- Sc8InS4 (I4/m), (101) facet, film thickness 10.3 Å: MVS average DOS within approximately ±0.2 eV of the Fermi level 0.764 states/eV per atom
- LaRhGe (P63/mmc), (11-20) surface, 4.2 Å film: optB88-vdW average DOS within approximately ±0.2 eV of the Fermi level 0.792 states/eV per atom
- GST124 (GeSb2Te4) (R-3m): DFT (LDA) average DOS within approximately ±0.2 eV of the Fermi level 0.324 states/eV per atom
- Au2Al (Cmc21), (110) facet, film thickness 9.6 Å: DFT-r2SCAN average DOS within approximately ±0.2 eV of the Fermi level 0.257 states/eV per atom
- Ti6CoCu (I4/mmm), (100) facet, film thickness 8.4 Å: DFT-HSE06 average DOS within approximately ±0.2 eV of the Fermi level 0.724 states/eV per atom
- SrCa3Zn2 (P4/mmm): r2SCAN+D3(BJ)-ATM average DOS within approximately ±0.2 eV of the Fermi level 0.786 states/eV per atom
- YZnRhGe2 (I-4m2), (100) facet, film thickness 8.0 Å: rMS-RPBEl average DOS within approximately ±0.2 eV of the Fermi level 0.452 states/eV per atom
- W2C, (11-20) film, about 10 Å thick: DFT-r2SCAN average DOS within approximately ±0.2 eV of the Fermi level 0.580 states/eV per atom
- CaCo2As2 (P4/nmm), (100) surface, 8.1 Å film: optPBE-vdW average DOS within approximately ±0.2 eV of the Fermi level 0.842 states/eV per atom, maximum site-projected spin moment 0.001 μB
- Fe4PdNi5 (Pmmm), (110) facet, film thickness 4.1 Å: HSE03 average DOS within approximately ±0.2 eV of the Fermi level 0.320 states/eV per atom, spin polarisation of the electronic states near the Fermi level -24.50 %, maximum site-projected spin moment 3.433 μB
- TiW2Mn (F-43m): PBEsol+SOC average DOS within approximately ±0.2 eV of the Fermi level 0.611 states/eV per atom
- La6C2N (C2/m): DFT-PBEsol average DOS within approximately ±0.2 eV of the Fermi level 0.817 states/eV per atom, Hill shear modulus 10.35 GPa, E_Hill 28.56 GPa, ν_H 0.381, longitudinal wave velocity of the polycrystalline aggregate 2.949 km s⁻¹, isotropic aggregate V_S 1.295 km s⁻¹
- Fe2TlS2 (I4/mmm), (100) facet, film thickness 7.3 Å: DFT (LDA) average DOS within approximately ±0.2 eV of the Fermi level 0.644 states/eV per atom
- Pd2Cu2InSn (I4mm): DFT-PBEsol average DOS within approximately ±0.2 eV of the Fermi level 0.445 states/eV per atom
- TaSnSe4 (C2/m), atomically thin sheet, 2L: HSE06+D3(BJ) average DOS within approximately ±0.2 eV of the Fermi level 0.352 states/eV per atom
- WCrFeAl (F-43m), (110) surface, 8.3 Å film: DFT-PBEsol average DOS within approximately ±0.2 eV of the Fermi level 0.867 states/eV per atom, spin polarisation of the electronic states near the Fermi level -21.03 %, maximum site-projected spin moment 2.440 μB
- VPd11 (Cmmm), (010) surface, 17.4 Å film: DFT-r2SCAN average DOS within approximately ±0.2 eV of the Fermi level 1.184 states/eV per atom
- Nb8Ir (Fmmm), (001) surface, 13.7 Å film: HSEsol average DOS within approximately ±0.2 eV of the Fermi level 0.739 states/eV per atom
- Sr2P (Fd-3m), (001) surface, 9.3 Å film: DFT-HSE06 average DOS within approximately ±0.2 eV of the Fermi level 0.516 states/eV per atom
- UCuO4 (P21/c), (010) facet, film thickness 9.9 Å: DFT-r2SCAN average DOS within approximately ±0.2 eV of the Fermi level 0.615 states/eV per atom
- Sb5Se8 (F-43m), (001) facet, film thickness 11.7 Å: HSEsol average DOS within approximately ±0.2 eV of the Fermi level 0.279 states/eV per atom
- NiBi3 (Pnma), (010) facet, film thickness 10.2 Å: HISS average DOS within approximately ±0.2 eV of the Fermi level 0.242 states/eV per atom
- PdNiSn4 (P4/mmm), (101) facet, film thickness 3.7 Å: DFT-HSE06 (remark: doubtful) average DOS within approximately ±0.2 eV of the Fermi level 0.517 states/eV per atom
- Fe4Pd5 (I4/mmm), (110) facet, film thickness 11.3 Å: DFT-r2SCAN average DOS within approximately ±0.2 eV of the Fermi level 0.644 states/eV per atom, spin polarisation of the electronic states near the Fermi level -58.77 %, maximum site-projected spin moment 3.448 μB